First-principles data

1. ordered Hg0.5Zn0.5Se0.5Te0.5 in Pmn21: DFT-LDA (remark: without LO-TO splitting) top zone-centre optical mode 216 1/cm
2. FePtPdNi in R3m: PET-OMat-S (machine-learned potential) (remark: without LO-TO splitting) top zone-centre optical mode 252 1/cm
3. LaCu2SnSb in P4/nmm: MACE-MPA-0 (machine-learned potential) (remark: without LO-TO splitting) top zone-centre optical mode 208 1/cm
4. BaIrCu in C2/m: PET-OMat-S (machine-learned potential) (remark: without LO-TO splitting) top zone-centre optical mode 233 1/cm
5. RuCo4Si5 in P4/mmm: r2SCAN meta-GGA (remark: without LO-TO splitting) top zone-centre optical mode 471 1/cm
6. Ti2SnO6 in P-31m: SevenNet-0 (machine-learned potential) (remark: without LO-TO splitting) top zone-centre optical mode 693 1/cm
7. Ca2LaCu4Ga2 in C2/m: PET-OMat-S (machine-learned potential) (remark: without LO-TO splitting) top zone-centre optical mode 217 1/cm
8. Ba5AuAg4 in P4/mmm: PET-MAD-S 1.6 (machine-learned potential) (remark: without LO-TO splitting) top zone-centre optical mode 101 1/cm